Simulation summary

When the reaction Ru(chd)(CO)3* → Ru(chd)(CO)2* + CO* on Al-terminated RuAl(100) precovered with 14.9 Al per nm² (1.61 nm² cell, chd: 1,3-cyclohexadiene) is calculated with optB88-vdW//rev-vdW-DF2 (remark: the same calculation in rev-vdW-DF2 missed its lab check on clean surfaces' barriers; the saddle has no imaginary mode on a rigid slab; the layer is metastable; it binds differently on the clean surface), the transition-state destabilization relative to the clean surface, both energies referenced to the gas (positive = less stable) is -0.02 eV.
We ran r2SCAN+rVV10//rev-vdW-DF2 on the reaction Rh(C2H4)2(acac)* → Rh(C2H4)(acac)* + C2H4* on Rh(111) precovered with 10.2 O per nm² (1.57 nm² cell, acac: acetylacetonate) (remark: the same calculation in rev-vdW-DF2 missed its lab check on clean surfaces' barriers; the energy of spin polarization is rev-vdW-DF2's; the slab's lower magnetic state isn't used; it binds differently on the clean surface; the clean surface's value is doubtful) and found that its transition-state destabilization relative to the clean surface, both energies referenced to the gas (positive = less stable) is 2.09 eV.
We ran rev-vdW-DF2 on the reaction Ni(Me-amd)* → Ni* + Me-amd* on Si-terminated NiSi2(111) precovered with 5.2 Cl per nm² (1.15 nm² cell, Me-amd: N,N'-dimethylacetamidinate) (remark: this method missed its lab check on clean surfaces' barriers; the clean surface was searched harder than the layer) and found that its transition-state destabilization relative to the clean surface, both energies referenced to the gas (positive = less stable) is 0.10 eV.
When the reaction Ru(CO)4* → Ru(CO)3* + CO* on Ru/Si-terminated CsCl-type RuSi(110) precovered with 4.1 CO per nm² (simulation cell of 0.97 nm² in the surface plane) is calculated with r2SCAN+rVV10//rev-vdW-DF2 (remark: the same calculation in rev-vdW-DF2 missed its lab check on clean surfaces' barriers; the barrier may be too high, as the path starts above the reactants' lowest state; the saddle has no imaginary mode on a rigid slab; the clean surface's value is doubtful), the transition-state destabilization relative to the clean surface, both energies referenced to the gas (positive = less stable) is 0.07 eV.
When the reaction Ni(dmap)2* → Ni(CH3N(CH3)CH2C(CH3)O)(dmap)* + H* on Al/Ni-terminated NiAl(110) precovered with 1.2 dmap per nm² (1.64 nm² cell, dmap: 1-dimethylamino-2-propoxide) is calculated with RPBE//rev-vdW-DF2 (remark: the layer has a lower arrangement that the search missed; the search may have missed a lower arrangement of the layer; the clean surface was searched harder than the layer), the transition-state destabilization relative to the clean surface, both energies referenced to the gas (positive = less stable) is 1.03 eV.
When the step RuCl2(CO)3* + Al* → RuCl(CO)3* + AlCl* on Ru(0001) with a preadsorbed Al coverage of 13.2 nm⁻² (simulation cell of 1.59 nm² in the surface plane) is calculated with RPBE//rev-vdW-DF2 (remark: the surface itself rearranges; the search may have missed a lower arrangement of the layer; only an estimate, as no saddle converged; the clean surface's cell may differ in width), the transition-state destabilization relative to the clean surface, both energies referenced to the gas (positive = less stable) is 0.23 eV.
When the dissociation of adsorbed IrF6 into adsorbed IrF5 and F on C2H5-precovered Al/Ir-terminated IrAl(110) (3.9 C2H5/nm²) (simulation cell of 1.02 nm² in the surface plane) is calculated with r2SCAN+rVV10//rev-vdW-DF2 (remark: the same calculation in rev-vdW-DF2 missed its lab check on clean surfaces' barriers; the clean surface's value is doubtful), the transition-state destabilization relative to the clean surface, both energies referenced to the gas (positive = less stable) is -0.82 eV.
We ran optB88-vdW//rev-vdW-DF2 on the reaction Co(tmeda)Cl* → CoCl* + tmeda* on Co/Si-terminated CoSi(100) precovered with 15.4 Si per nm² (1.56 nm² cell, tmeda: tetramethylethylenediamine) (remark: the same calculation in rev-vdW-DF2 missed its lab check on clean surfaces' barriers; the saddle has no imaginary mode on a rigid slab; the surface itself rearranges; the layer is metastable; a lower path, on which other bonds change too, may exist; the clean surface was searched harder than the layer; DFT didn't follow the whole path; the saddle is mainly another motion than the bond's breaking; it binds differently on the clean surface; the clean surface's cell may differ in width) and found that its transition-state destabilization relative to the clean surface, both energies referenced to the gas (positive = less stable) is 0.71 eV.
When the surface reaction TiCl4* → TiCl3* + Cl* on the silicon-terminated (111) face of C54-phase TiSi2 at an initial N(CH3)2 coverage of 3.7 per nm² (simulation cell of 1.36 nm² in the surface plane) is calculated with rev-vdW-DF2 (remark: this method missed its lab check on clean surfaces' barriers; the surface itself rearranges; the layer rearranges into a higher form than its reference, and a lower one may exist; it binds differently on the clean surface), the transition-state destabilization relative to the clean surface, both energies referenced to the gas (positive = less stable) is 1.10 eV.
We ran RPBE//rev-vdW-DF2 on the reaction SiH4* + F* → SiH3* + HF* on Si-terminated IrSi(011) (axes b < a < c) precovered with 5.1 F per nm² (1.57 nm² cell) (remark: the barrier may be too high, as the path starts above the reactants' lowest state; DFT didn't follow the whole path; the clean surface's value is doubtful) and found that its transition-state destabilization relative to the clean surface, both energies referenced to the gas (positive = less stable) is 0.91 eV.
When SiH3N(CH3)2* → SiH2N(CH3)2* + H* on Br-precovered, Si-terminated tetragonal WSi2(112) (6.4 Br/nm²) (simulation cell of 1.24 nm² in the surface plane) is calculated with RPBE//rev-vdW-DF2 (remark: the layer has a lower arrangement that the search missed; the surface itself rearranges; the layer rearranges into a higher form than its reference, and a lower one may exist; DFT didn't follow the whole path; it binds differently on the clean surface), the transition-state destabilization relative to the clean surface, both energies referenced to the gas (positive = less stable) is 2.59 eV.
When the reaction SiH3N(CH3)2* → N(CH3)2* + SiH3* on Si-terminated NbSi2(10-12) precovered with 13.7 Si per nm² (1.53 nm² cell) is calculated with RPBE//rev-vdW-DF2 (remark: the layer has a lower arrangement that the search missed; the surface itself rearranges; it binds differently on the clean surface), the transition-state destabilization relative to the clean surface, both energies referenced to the gas (positive = less stable) is 0.80 eV.
When the reaction SiH3N(CH3)2* → SiH2N(CH3)2* + H* on Si-terminated tetragonal MoSi2(112) precovered with 8.1 CO per nm² (simulation cell of 1.24 nm² in the surface plane) is calculated with rev-vdW-DF2 (remark: this method missed its lab check on clean surfaces' barriers; the layer has a lower arrangement that the search missed; the surface itself rearranges; counts from the reactant's rearranged layer; the top may be too high, as its layer is in a higher form than the reactant's; may include a further rebuilding of the surface; only an estimate, as no saddle converged; it binds differently on the clean surface), the transition-state destabilization relative to the clean surface, both energies referenced to the gas (positive = less stable) is 1.54 eV.
We ran optB88-vdW//rev-vdW-DF2 on the splitting of surface-bound CH3CH2OH into surface-bound CH3CH2O and H on the molybdenum (110) surface already carrying 2.3 cyclopentadienyl ligands per square nanometer (simulation cell of 1.75 nm² in the surface plane) (remark: the same calculation in rev-vdW-DF2 missed its lab check on clean surfaces' barriers; the clean surface's cell may differ in width) and found that its transition-state destabilization relative to the clean surface, both energies referenced to the gas (positive = less stable) is 0.17 eV.
We ran RPBE//rev-vdW-DF2 on the reaction Al(N(CH3)2)3* → Al(N(CH3)2)2* + N(CH3)2* on Al-terminated θ-CuAl2(001) precovered with 6.6 I per nm² (simulation cell of 1.83 nm² in the surface plane) (remark: the surface itself rearranges; only an estimate, as no saddle converged; it binds differently on the clean surface; further bonds break past the saddle) and found that its transition-state destabilization relative to the clean surface, both energies referenced to the gas (positive = less stable) is 5.24 eV.
When the reaction Ni(CH2CHCH2)(Cp)* → Ni(CH2CHCH)(Cp)* + H* on Ni-terminated δ-Ni2Si(100) (axes b < a < c) precovered with 13.4 Si per nm² (simulation cell of 1.05 nm² in the surface plane) is calculated with rev-vdW-DF2 (remark: this method missed its lab check on clean surfaces' barriers; the surface itself rearranges; it binds differently on the clean surface), the transition-state destabilization relative to the clean surface, both energies referenced to the gas (positive = less stable) is 2.13 eV.